ordered Na0.5Li0.5MnO2 (space group Pmm2, #25)
functional: DFT-PBEsol
cell length a: 2.829 Å
b: 4.740 Å
unit-cell edge length c: 6.040 Å
calculated density: 4.178 g/cm³
average nearest-neighbor distance: 1.988 Å

ordered Ga0.5Al1.5O3 (space group R-3, #148), -1% axial strain in the [11-20] direction
functional: DFT-PBE
cell length a: 4.873 Å
unit-cell edge length c: 26.57 Å
calculated density: 4.529 g/cm³
average nearest-neighbor distance: 1.877 Å
shortest bond length from Al to its first coordination sphere: 1.865 Å
maximum distance from Al to its first-shell neighbors: 2.038 Å